Simulation summary

[HSE06@PBE] W2Mo2S7Se (P3m1), (0001) in-plane biaxial strain of -0.5%: calculated smallest direct gap = 2.118 eV
[PBE] Mg2CdZnO4 (P3m1), (11-20) in-plane biaxial strain of +2%: calculated smallest direct gap = 0.925 eV